First-principles data

compound & case & functional & remark & result \\
\hline
hydroxylated (101) surface of α-cristobalite SiO₂, 4.9 OH nm⁻², all single silanols & reaction O-H* + GaMe3 → O-GaMe2* + CH4 (first ligand exchange), slab model with a 1.63 nm² lateral cell & RPBE//r2SCAN+rVV10 & not checked against measurements & adsorption energy before reaction (negative if bound) 0.08 eV; reaction energy (from the separated reactants to the separated products) -1.03 eV; reaction energy (from the separated reactants to the separated products, at the best site found) -1.04 eV; reaction energy (from the separated reactants to the adsorbed products, before desorption) -0.84 eV; desorption energy of the gaseous product -0.19 eV \\
Si(001)-(2×1):Cl & reaction AsH3(g) + Cl* → AsH2* + HCl(g) (exchange with a surface group; the two bonds swap partners) at a surface Si atom, simulation box cross-sectional area: 2.36 nm2 & HSE06-D3(BJ)//r2SCAN+rVV10 with a CCSD(T) cluster correction & not checked against measurements & adsorption energy before reaction (negative if bound) -0.17 eV; reaction energy (from the separated reactants to the separated products) 0.23 eV; reaction energy (from the separated reactants to the adsorbed products, before desorption) 0.43 eV \\